{"compound": "VCoO₄", "space_group": "C2/m", "system": "(100) slab, 11.0 Å thick film", "method": "HSE06 hybrid DFT", "calculated band gap Eg [eV]": 2.93}
{"compound": "CuMg₃Sr", "space_group": "P2₁/m", "method": "DFT (PBEsol)", "calculated band gap Eg [eV]": 0.00}
{"compound": "AlVO₃", "space_group": "P2₁/m", "method": "sX-LDA", "remark": "not the ground state", "calculated band gap Eg [eV]": 3.91}
{"compound": "TiZr₃Se₁₂", "space_group": "Cm", "method": "PBEsol+DMFT", "calculated band gap Eg [eV]": 0.57}